DFT (r2SCAN) run on vanadium(II) sulfide (VS) (space group Pnma, orthorhombic), ε_biax = -1% in the (001) plane finished: density of states within about 0.2 eV of the Fermi level = 0.841 states/eV per atom, energy relative to the unstrained cell = 2.308 meV/atom, mean in-plane stress, positive in tension = -2.865 GPa
hybrid DFT (HSE06) run on ScIr2In (space group Fm-3m) finished: density of states within about 0.2 eV of the Fermi level = 0.096 states/eV per atom
DFT-LDA run on Zn5Si (space group P-62m, hexagonal) finished: density of states within about 0.2 eV of the Fermi level = 0.281 states/eV per atom
optB88-vdW run on CaNb2Ir2 (space group I4/mmm, tetragonal) finished: density of states within about 0.2 eV of the Fermi level = 0.557 states/eV per atom
HSE12s run on WHfSi2 (space group P21/m, monoclinic) finished: density of states within about 0.2 eV of the Fermi level = 0.183 states/eV per atom
TM run on BaAu2Sn2 (space group P21/m) (remark: doubtful) finished: density of states within about 0.2 eV of the Fermi level = 0.488 states/eV per atom
DFT-LDA run on ScTiNi2 (space group P4/mmm, tetragonal) finished: density of states within about 0.2 eV of the Fermi level = 0.982 states/eV per atom, mean Fermi velocity = 3.183 10⁵ m/s
HSE12s run on ScCd2 (space group P6/mmm) finished: density of states within about 0.2 eV of the Fermi level = 0.625 states/eV per atom, mean Fermi velocity = 5.994 10⁵ m/s, shear modulus (Hill average) = 37.74 GPa, Young's modulus (Hill average) = 94.94 GPa, elastic constant C11 = 131.6 GPa, elastic constant C12 = 43.53 GPa
DFT (r2SCAN) run on Ti2Ru3Ga (space group P4/mmm) (remark: doubtful) finished: density of states within about 0.2 eV of the Fermi level = 0.430 states/eV per atom
DFT-LDA run on BaZn2SiSn (space group I4mm, tetragonal), at the lattice parameters of BaZn2AlSn finished: density of states within about 0.2 eV of the Fermi level = 0.266 states/eV per atom
optB88-vdW run on BaPtAu4 (space group Cmmm, orthorhombic), under an applied pressure of 4 GPa finished: density of states within about 0.2 eV of the Fermi level = 0.291 states/eV per atom
r²SCAN+rVV10 run on Co3NCl2I (space group Pm, monoclinic) (remark: doubtful: two programs disagree under rVV10) finished: density of states within about 0.2 eV of the Fermi level = 0.183 states/eV per atom, spin polarisation near the Fermi level = 65.85 %
DFT-LDA run on zeta′-Au5Sn finished: density of states within about 0.2 eV of the Fermi level = 0.264 states/eV per atom
TM run on A15 Ta3Au (space group Pm-3n, cubic) finished: density of states within about 0.2 eV of the Fermi level = 1.472 states/eV per atom
DFT (r2SCAN) run on Ti3O (space group R-3c) finished: density of states within about 0.2 eV of the Fermi level = 0.501 states/eV per atom
DFT (PBEsol) run on MoCuPt (space group I4mm, tetragonal) finished: density of states within about 0.2 eV of the Fermi level = 0.502 states/eV per atom, mean Fermi velocity = 4.956 10⁵ m/s, shear modulus (Hill average) = 116.6 GPa, Young's modulus (Hill average) = 302.2 GPa, elastic constant C11 = 441.5 GPa, elastic constant C12 = 131.0 GPa